formula  symmetry  case  method  valence band maximum below the vacuum level [eV]
ordered In0.2Al0.8P0.4As0.6  Cm, no. 8  (010)-oriented surface, 8.0 Å thick  SCAN+rVV10  5.72
ordered Sr0.8Ca0.2S  I4/mmm, no. 139  (100)-oriented surface, 6.3 Å thick  r2SCAN+rVV10  3.93
wurtzite CdO  -  (11-20)-oriented surface, 9.1 Å thick  LDA  6.26
ordered Cd0.8Hg0.2Te  Cm, no. 8  (010)-oriented surface, 9.2 Å thick  r²SCAN  5.47